Calculated properties

Task: estimate the r²SCAN result for a W atom occupying a Cd lattice site (WCd) in chalcopyrite cadmium silicon arsenide (1/8 substitution).
Answer: lattice constant a 5.856 Å, lattice constant c 11.09 Å, mean distance from the doped site to its 4 nearest neighbours 2.455 Å and change in volume per atom -0.852 %

Q: What does PET-OMat-S (machine-learned potential) give for tetragonal GaAlAg4Y6 [No. 139]?
A: The bulk modulus is 64 GPa.

Task: estimate the SevenNet-0 (machine-learned potential) result for tetragonal Ag5SF4 (100) [No. 87] (t_film = 7.8 Å).
Answer: surface energy 0.28 J/m²

Q: What does WC give for the (010) surface of V4NiGa [Cmmm] (12.4 Å film)?
A: The work function is 4.70 eV.

Task: estimate the mBEEF result for orthorhombic Sn5Si7 [No. 25].
Answer: theoretical gap between filled and empty levels 0.173 eV

Task: estimate the rVV10 result for a Ni atom occupying a Sb lattice site (NiSb) (3-fold site) in monoclinic Sb2AsS2 [No. 12] (1/12 substitution) (remark: doubtful: the moment doesn't fit the electron count, so bands are partly filled on this k-mesh).
Answer: density of states within about 0.4 eV of the Fermi level 0.177 states/eV per atom, spin polarisation near the Fermi level 2.70 %, net spin moment of the cell 0.728 μB and largest spin moment on one atom 0.305 μB

Q: What does SCAN give for tetragonal ordered Mg0.5Cd0.5S [No. 115]?
A: The volume is 23.8 Å³ per atom.

Q: What does HSE06 give for Cd substituting for Al in purple plague (AuAl2) [Fm-3m] (1 in 16) (remark: doubtful: it includes the strain energy of another functional's geometry)?
A: The substitution energy is 0.93 eV.